Simulation summary

When W2MoReS8 (Pmm2) is calculated with PBE (remark: doubtful: it includes the strain energy of another functional's geometry), the energy of formation is -0.69 eV per atom.

We ran MS2 on ordered K₁.₅Na₀.₅TeO₃ (P3̄) (remark: doubtful: it includes the strain energy of another functional's geometry) and found that its energy of formation is -1.62 eV per atom.

When ordered KTa₀.₅Nb₀.₅O₃ (P4/mmm) is calculated with PBE, the energy of formation is -2.59 eV per atom.

When ordered Hf₀.₅Zr₀.₅N (Pmma) is calculated with revPBE (remark: doubtful: it includes the strain energy of another functional's geometry), the energy of formation is -1.52 eV per atom.

When GaScO₃ (R3̄) is calculated with revPBE (remark: doubtful: it includes the strain energy of another functional's geometry), the energy of formation is -2.47 eV per atom.

When Sc2InY3Al6N12 (P31m) is calculated with PET-OMAD-S+D3(BJ) (machine-learned potential), the energy of formation is -1.33 eV per atom.

When molybdenum tetraboride (Immm) is calculated with PBEsol, the energy of formation is -0.21 eV per atom.

We ran LDA on Rb₃TaO₈ (I4̄2m) (remark: doubtful: it includes the strain energy of another functional's geometry) and found that its energy of formation is -1.72 eV per atom.

When YScInAlN4 (Pm) is calculated with PBE (remark: doubtful: it includes the strain energy of another functional's geometry), the energy of formation is -0.98 eV per atom.

When ordered Cs₀.₅K₀.₅GeI₃ (R3m) is calculated with PBEsol, the energy of formation is -0.98 eV per atom.

When MoW₂O₉ (P3̄m1) is calculated with PBEsol, the energy of formation is -2.11 eV per atom.

We ran PBEsol+D3(BJ) on CaH2GeO4 (I-42d) (remark: doubtful: it includes the strain energy of another functional's geometry) and found that its energy of formation is -1.96 eV per atom.